HSE06 gives a Ni-on-C substitution in 4H-SiC (4H structure, nickel shifted off the quasicubic carbon site to an interstitial-like position next to the vacancy, charge state +2) (remark: from a small supercell, whose images affect the defect strongly) an on-site force constant of Ni along the softest direction of 10.4 eV/Å², an on-site force constant of Ni along the intermediate principal axis of 17.3 eV/Å² and a Ni self-force constant along the stiffest principal axis of 17.8 eV/Å².